Task: estimate the HSE06 on r2SCAN geometries result for an O atom (bonded to 1 In, 1 Ga and 1 Zn; 2.84 Å from the defect) at interstitial H (charge -1; as H on metal; nearest metals In at 1.8 Å, In at 2.0 Å, In at 3.3 Å, Zn at 3.4 Å and Ga at 3.4 Å) in amorphous InGaZnO4 of low density (5.53 g/cm³) (remark: such values missed their lab check; a learned potential made the glass; usually not the lowest form at this charge).
Answer: ¹⁷O C_Q 4.85 MHz

Q: What does ωB97M-V/SMD//B3LYP-D4 with 12 explicit outer waters give for the uncharged aqueous species [MoO$_{2}$Cl$_{2}$(H$_{2}$O)$_{2}$] (octahedral, S = 0)?
A: The total IAO charge on the outer water molecules is 0.22 e.

Task: estimate the DFT-r2SCAN result for an O atom (bonded to 1 In and 3 Zn; 3.83 Å from the defect) at an O vacancy (charge +2; the missing O was bonded to 1 In and 3 Zn; nearest metals Zn at 2.0 Å, Zn at 2.3 Å, In at 2.6 Å, Zn at 2.7 Å and Zn at 3.3 Å) in amorphous indium zinc oxide with an atomic In:Zn ratio of 1:3 (remark: not checked against measurements; a learned potential made the glass; without the cell's charged background, about 0.2 eV higher per unit of positive charge; with the core hole its sign may differ).
Answer: O 1s binding energy shift in the initial-state approximation, relative to the O mean in the pristine film 0.13 eV and ΔE$_{B}$(O 1s, initial state) with respect to the same site in the defect-free cell -0.05 eV

Q: What does rev-vdW-DF2//r2SCAN+rVV10 give for the reaction Hf(NMe2)4 → C8H23HfN4* + H* (by C-H scission; Hf(NMe2)4 = tetrakis(dimethylamido)hafnium) at a full inhibitor layer of butanal (bound by butanal → C4H7O* + ½ H2; 4.0 per nm²) on clean W(110) (simulation cell cross-section 1.48 nm²) (remark: not checked against measurements; an unconfirmed saddle)?
A: The ΔE$_{TS}$ (vs. separated reactants) is 0.86 eV, the activation energy E$_{a}$ referenced to the adsorbed state is 1.43 eV and the inhibitor-induced shift in transition-state energy (inhibited minus uninhibited surface, each at its best site) is 3.90 eV.

Q: What does DFT-HSE06 give for Ta substituting for Zn in zinc blende ZnTe?
A: The zero-phonon line energy E$_{ZPL}$ for capture of a hole by the defect with charge 0 is 1.63 eV, the reorganization energy for hole capture by the q = 0 defect is 0.24 eV, the avg. phonon energy (h⁺ capture at q = 0) is 16 meV, the lower-bound estimate of the Huang–Rhys parameter S for hole trapping in charge state 0 is 15.4, the classical hole capture barrier from the configuration coordinate diagram (initial charge 0) is 2.02 eV and the luminescence band maximum for radiative capture of a hole by the defect with charge 0 is 1.39 eV.

Q: What does DFT-r2SCAN give for an In atom (neighbours O at 2.03, 2.06, 2.08 and 2.14 Å; nearest metal Ga at 3.00 Å; 2.37 Å from the defect) at an O vacancy (charge +1; the missing O was bonded to 1 In and 2 Ga; nearest metals Ga at 1.5 Å, Ga at 1.9 Å, In at 2.4 Å, Ga at 3.5 Å and Ga at 3.5 Å) in amorphous indium gallium oxide with an atomic In:Ga ratio of 1:2 (remark: a learned potential made the glass; this form is never the stable one in HSE06)?
A: The l = 0 component of the spin population in the atom's PAW augmentation sphere is 0.004 electrons, the p-orbital spin population in the atom's PAW sphere is 0.006 electrons and the d-projected spin population within the atomic PAW sphere is 0.004 electrons.

Task: estimate the rev-vdW-DF2 result for the surface reaction TiNCl(ads) → TiN(ads) + Cl(ads) on TiN(100) with mixed N/Ti termination.
Answer: Ti–Cl distance in the transition state, breaking bond 3.76 Å, magnitude of the TS imaginary frequency with the slab atoms held fixed 59 cm-1, net QTAIM charge on the adsorbate in the transition state -0.74 e and ZPE(TS) − ZPE(reactant state) -0.01 eV

Q: What does r2SCAN + SOC give for ε-InNi (P6/mmm) (remark: not checked against measurements)?
A: The (ρ₀λ)_a, constant mean free path is 33.4 ×10⁻¹⁶ Ω m², the resistivity–mean free path product for transport along c, constant-λ approximation is 6.09 ×10⁻¹⁶ Ω m² and the direction-averaged ρ₀λ product (constant mean free path approximation) is 13.4 ×10⁻¹⁶ Ω m².

Q: What does r2SCAN+rVV10 give for the band of the C-H stretch of CH3 bonded to N (the 2nd highest in wavenumber of 3 such; 2 modes per cell) at the reacting site after the step SiMe3(NMe2) → SiMe3* + NMe2* on adsorbate-free α-Al$_{2}$O$_{3}$(0001) (supercell cross-section 1.4 nm²) (remark: such values missed their lab check in r2SCAN+rVV10; the product may have lower forms)?
A: The harmonic wavenumber of the lowest mode in the band is 2924 cm-1 and the harmonic frequency ω of the band's highest-frequency mode is 2928 cm-1.

Q: What does ωB97M(2)//PBE0-D3(BJ) give for the gas-phase reaction GaMe2(NHtBu) → GaMe2(NH2) + Me2C=CH2 (remark: not checked against measurements)?
A: The reaction enthalpy ΔH$_{r}$ at T = 298 K is 63.3 kJ/mol.

Task: estimate the CCSD(T)//ωB97X-D3(BJ) result for gaseous NbOF (name: fluorooxoniobium) (remark: not checked against measurements; a ground state's spin is unsure).
Answer: adiabatic EA 1.46 eV and vertical electron detachment energy of the anion 1.65 eV

Q: What does B2GP-PLYP-D3(BJ)//ωB97X-D3(BJ) give for the gas-phase dissociation Y(vinyl)Cl2 → YCl2 + C2H3 (remark: not checked against measurements)?
A: The BDE at 0 K is 3.47 eV.

Task: estimate the a collision-limit estimate on CCSD(T)//PBE0-D3(BJ) result for the gas-phase reaction LaCp2(SMe) → LaCp2 + SMe (remark: not checked against measurements; a large T1 diagnostic).
Answer: log₁₀ of the upper-bound high-pressure-limit rate coefficient in s⁻¹ at 200 °C -23.3, log₁₀ of the upper-bound high-pressure-limit rate coefficient in s⁻¹ at 300 °C -16.1 and log₁₀ of the upper-bound high-pressure-limit rate coefficient in s⁻¹ at 400 °C -11.1

Task: estimate the RPBE//rev-vdW-DF2 result for AlH$_{2}$(N(CH$_{3}$)$_{3}$)(a) → AlH(N(CH$_{3}$)$_{3}$)(a) + H(a) on Al$_{3}$Ta (110) with Al termination (remark: the saddle is mainly another motion than the bond's breaking; the top lies below the separated reactants or products).
Answer: intrinsic activation energy of the surface step, from the adsorbed reactant 0.48 eV

Q: What does r2SCAN+rVV10//rev-vdW-DF2 give for the reaction 8 Al(CH3CH(CH2)CH3)3(g) + RuCl2(CO)3(g) → RuAl6(s) + 2 AlCl(g) + 12 CH3CH(CH3)CH3(g) + 12 CH3C(CH2)CH3(g) + 3 CO(g) (remark: this method missed its lab check, putting depositions too far uphill)?
A: The electronic energy of reaction is 1.69 eV, the thermodynamic driving force as ΔG of reaction at 200 °C, each gas at 1 bar is -13.41 eV, the thermodynamic driving force as ΔG of reaction at 300 °C, each gas at 1 bar is -16.36 eV and the thermodynamic driving force as ΔG of reaction at 400 °C, each gas at 1 bar is -19.26 eV.

Task: estimate the rev-vdW-DF2 result for 4L MoS$_{2}$ (AbA/BcB/AbA/BcB) (site order: bottom to top, uppercase = anion) (remark: not checked against measurements).
Answer: calculated band-gap energy 0.99 eV